A surface Mo atom (bonded to 10 Mo, and to Cl of the adsorbate; level with the adsorbate-free surface's top heavy atom; one of 6 alike) beside the adsorbed product of the step MoCl5 → MoCl4* + Cl* on bare Mo(110) (coverage 0.89 per nm²) was studied in RPBE ΔSCF on r²SCAN+rVV10 geometries (remark: its lab check passed, but had no case like this; the product may have lower forms), where its core-level Mo 3d5/2 binding energy (from the Fermi level, calibrated to one measured line) equals 227.70 eV and its core-level Mo 3d5/2 binding-energy shift (relative to the substrate's own line) equals -0.20 eV.